- Ba4Mg3Ag (P4/mmm): DFT-HSE06 (remark: doubtful: it includes the strain energy of another functional's geometry) E_f -0.10 eV atom⁻¹
- (101̄0) TaW₆ surface (R3̄), 3.4 Å film: DFT-r2SCAN vacuum work function 4.64 eV
- tetragonal rutile tin dioxide: PBEsol+D3(BJ) calculated electronic band gap 0.85 eV; vs experiment: band gap 3.7 eV (rutile, 0 K)
- MoP (molybdenum phosphide) (P3m1), Sn_{Mo}, 1 in 18: DFT-r2SCAN unit-cell parameter a 3.266 angstrom, cell length c 3.194 angstrom, doped-site bond distance d_avg, averaged over the 6 nearest neighbours 2.606 angstrom, relative change in volume per atom 2.326 %